Computed values

rhombohedral YLaBa3S6 (space group R-3c, rhombohedral) / HSE06 hybrid DFT / high-frequency relative permittivity: 4.99 / n: 2.23 / optical birefringence: 0.107 / below-gap reflectance: 0.146 / electronic polarisability: 42.5 Å³ per formula unit